1. SiO₂ (amorphous, dried, strained exposed Si, 1.4 free OH/nm²), tricarbonyl(trimethylenemethane)ruthenium adsorbed, 1.45 nm² supercell, gas pressure 10 Pa: transition-state theory on HSE06-D3(BJ)//r2SCAN+rVV10 (remark: not checked against measurements; one patch of a glass that a learned potential made; the slab has a lower form) log10(equilibrium coverage) of the molecularly adsorbed species at 250 °C, as a fraction of sites and with reactions neglected -7.1